1. a free-standing (010) film of 6 cation layers cut from antipolar orthorhombic (Pbca) HfO2, indexed on a 10.0 × 5.2 × 5.0 Å cell, at +3% biaxial strain, bare: LDA on r²SCAN+rVV10 geometries (remark: not checked against measurements) surface energy (mean of both faces, relative to the equally strained crystal) 1.7 J/m2, energy relative to the bulk monoclinic (P21/c) phase without strain 615.1 meV per cation, energy of the equally strained crystal that it was cut from relative to the bulk monoclinic (P21/c) phase without strain 145.6 meV per cation, magnitude of the difference between its faces' vacuum levels 0.00 eV
2. slab model of the orthorhombic Pca21 Hf₀.₅Zr₀.₅O₂ (111) surface (free-standing, 2 cation layers), polar c axis, layer-by-layer Hf/Zr ordering, coverage of 4 H₂O on each face with 1 H⁺ relocated from the positive to the negative face, both per 45 Å²: r²SCAN on r²SCAN+rVV10 geometries (remark: not checked against measurements) surface energy (mean of both faces, relative to the crystal and free H2O at 0 K) -0.3 J/m2, energy relative to the bulk monoclinic (P21/c) phase and free H2O at 0 K -161.5 meV per cation, energy of the crystal that it was cut from relative to the bulk monoclinic (P21/c) phase 54.6 meV per cation, energy change from the bare film (per cell, taking up H2O, negative if favorable) -9.094 eV
3. slab model of the orthorhombic Pca21 ZrO₂ (001) surface (free-standing, 4 cation layers), P ∥ c, F⁻(ads) on the P+ face and substitutional F_O on the P− face, 1 of each per 27 Å² cell: HSE06 on r²SCAN+rVV10 geometries (remark: not checked against measurements) surface energy (mean of both faces, relative to the crystal and free HF and H2O at 0 K) 0.9 J/m2, energy relative to the bulk monoclinic (P21/c) phase and free HF and H2O at 0 K 448.4 meV per cation, energy of the crystal that it was cut from relative to the bulk monoclinic (P21/c) phase 62.7 meV per cation, vacuum level at the polarization's positive face minus that at its negative face -1.15 eV